First-principles data

PET-OMAD-S (machine-learned potential) gives LuPt2Al (Fm-3m) (on the lattice of ScPt2Al) an elastic constant C11 of 205.7 GPa, an elastic constant C12 of 213.6 GPa and an elastic constant C44 of 3.54 GPa.
MACE-MPA-0 (machine-learned potential) gives CdPdPtGe2 (I-4m2) (remark: doubtful: it relaxed to a cell whose proportions differ from the given one's by over 8%) an elastic constant C11 of 62.61 GPa, an elastic constant C12 of 114.3 GPa, an elastic constant C13 of 82.80 GPa, an elastic constant C33 of 113.4 GPa and an elastic constant C44 of -20.02 GPa.
PBEsol gives L21 MnIr2Si (remark: doubtful: the cell is unstable against strain in DFT) an elastic constant C11 of 219.7 GPa, an elastic constant C12 of 299.0 GPa and an elastic constant C44 of 101.6 GPa.
PET-OMat-S (machine-learned potential) gives AuNi2In2 (I4mm) an elastic constant C11 of 93.74 GPa, an elastic constant C12 of 77.18 GPa, an elastic constant C13 of 68.95 GPa, an elastic constant C33 of 107.5 GPa and an elastic constant C44 of -21.79 GPa.